Computed values

Q: What does DFT (PBEsol) give for a neutral Pd vacancy in ZrPdSn in P63/mmc (36-atom cell)?
A: The density of electronic states g(E) within roughly 0.4 eV on either side of the Fermi level is 0.618 states/eV per atom.

Q: What does HSE06 hybrid DFT give for a neutral $\mathrm{Te_{Pd}}$ center (next to 2 Sb and 4 Te) in trigonal Pd$_2$SbTe$_3$ in P$\bar{3}$ (36-atom cell)?
A: The density of electronic states g(E) within roughly 0.4 eV on either side of the Fermi level is 0.401 states/eV per atom.

Q: What does r2SCAN meta-GGA give for the (10$\bar{1}$0) trigonal NiCu$_2$ surface in P$\bar{3}$m1 (10.8 Å film)?
A: The surface energy γ is 2.09 J/m2.

Task: estimate the HSE06 hybrid DFT result for wurtz-stannite Cu$_2$CdSiSe$_4$.
Answer: cell parameter a 8.044 Å, b 6.866 Å and lattice parameter c 6.597 Å

Q: What does HSE06 hybrid DFT give for PtPdV6Si4 in Pm?
A: The calculated bandgap is 0.00 eV.

Task: estimate the r2SCAN meta-GGA result for monoclinic Ti$_4$Sb$_4$TeSe$_3$ in C2.
Answer: density of electronic states g(E) within roughly 0.4 eV on either side of the Fermi level 0.282 states/eV per atom and mixing energy relative to TiSbTe and TiSbSe in the Immm structure 12.35 meV per atom

Q: What does r2SCAN meta-GGA give for a neutral $\mathrm{v_{Ba}}$ center (next to 3 Br, 1 Pd and 2 Pt) in monoclinic Ba$_4$PtPdBr$_2$ in P2/m (32-atom cell)?
A: The density of electronic states g(E) within roughly 0.4 eV on either side of the Fermi level is 0.509 states/eV per atom.

Task: estimate the r2SCAN meta-GGA result for a neutral $\mathrm{O_{i}}$ center in monoclinic Al$_3$PSb$_2$ in Pm (48-atom cell).
Answer: greatest distance moved by any host atom 0.404 Å

Task: estimate the DFT-LDA result for a sheet of NbSe2Br2 in C2/m (2 layers).
Answer: IP 5.39 eV

Q: What does HSE12 give for tetragonal V$_5$Se$_4$ in I4/m?
A: The density of electronic states g(E) within roughly 0.4 eV on either side of the Fermi level is 0.380 states/eV per atom.

Task: estimate the r2SCAN meta-GGA result for a $\mathrm{Cs_{Ba}}$ center in orthorhombic BaYAgTe$_3$ in Cmcm (1 in 6).
Answer: calculated largest energy gap near the Fermi level 1.137 eV and calculated electronic gap between occupied and empty levels 0.000 eV

Task: estimate the SevenNet-l3i5 (machine-learned potential) result for ordered Zn₀.₅Cd₀.₅S₀.₂₅Se₀.₂₅Te₀.₅ in No. 38.
Answer: atomic volume 28.6 A^3/atom

Task: estimate the r2SCAN meta-GGA result for Ni substituting for Pt in a sheet of PtPdTe3S (1 in 4) (remark: doubtful: it includes the strain energy of another functional's geometry).
Answer: energy of substitution 0.59 eV

Q: What does r²SCAN+rVV10+SOC give for a nanosheet of rhombohedral PbAt$_2$ in R$\bar{3}$m (3 layers)?
A: The energy of cleavage is 0.24 J/m2.

Q: What does DFT-LDA give for La substituting for Y in YPd5Te in P4/mmm (1 in 4) (remark: doubtful: it includes the strain energy of another functional's geometry)?
A: The energy of substitution is 0.71 eV.

Task: estimate the WC result for a $\mathrm{Se_{Cl}}$ center (1-fold site) in tetragonal H$_4$Pb$_2$CuO$_4$Cl$_2$ in P4mm (1 in 4) (remark: doubtful: it includes the strain energy of another functional's geometry).
Answer: energy of substitution 2.44 eV